First-principles data

- cubic Al(100)/orthorhombic SrHfO3(010): r2SCAN+rVV10 with HSE06 band edges (remark: this method failed a lab check: a barrier's change between two metals on one substrate) electron barrier 1.42 eV, hole barrier 4.32 eV
- film of tetragonal HfO2(100) on TiO2(110) (P4_2/mnm): r2SCAN+rVV10 with HSE06 band edges valence offset (film less substrate) -0.460 eV, conduction offset (film less substrate) 2.47 eV
- film of monoclinic HfS3(001) on tetragonal AlInP2(100) [zincblende (110)]: r2SCAN+rVV10 with HSE06 band edges valence offset (film less substrate) -0.556 eV, conduction offset (film less substrate) -0.805 eV
- orthorhombic GeS(001)/tetragonal CuBSe2(101): r2SCAN+rVV10 work of separation 0.510 J/m², shortest distance across 2.23 Å, interface dipole -0.0103 eV
- tetragonal LiHf3Re2 [#129]: r²SCAN volume 17.5 Å³ per atom
- cubic CdSe(111)A/rhombohedral Ga2O3(0001): r2SCAN+rVV10 shortest distance across 2.40 Å
- Lu contact to SiGe(110): r2SCAN with HSE06 band edges electron barrier 0.479 eV, hole barrier 0.555 eV
- trigonal MgCl2(0001)/orthorhombic Al2TiO5(010): r2SCAN+rVV10 work of separation 0.244 J/m², shortest distance across 3.02 Å, interface dipole -0.110 eV
- HfRuRhIn [F-43m]: r²SCAN formation energy -0.74 eV per atom
- monoclinic V2Se9(110)/cubic GaP(110): r2SCAN+rVV10 work of separation 0.618 J/m², shortest distance across 2.26 Å, interface dipole -0.337 eV
- cubic CaF2(111)/orthorhombic SrZnO2(100), fit 2: r2SCAN+rVV10 work of separation 0.504 J/m², shortest distance across 2.19 Å, interface dipole 0.0256 eV
- Sc3N2 [P-3m1]: rev-vdW-DF2 net magnetic moment 0.00 μB per atom
- R-3m Ge4As2Te7(0001) on I4/mmm Sr4As2O(001): r2SCAN+rVV10 work of separation 0.538 J/m², shortest distance across 3.39 Å, interface dipole 0.936 eV
- trigonal BaZnO2 [#152]: r²SCAN bulk modulus 93 GPa
- Ta2O5(111) (B-type pentoxide type) covered by TiN(001): r2SCAN+rVV10 spacing 1.88 Å
- TiO2(101) (I4_1/amd)/rhombohedral Sr3P2O8(01-12): r2SCAN+rVV10 work of separation 1.27 J/m², shortest distance across 2.07 Å, interface dipole 1.24 eV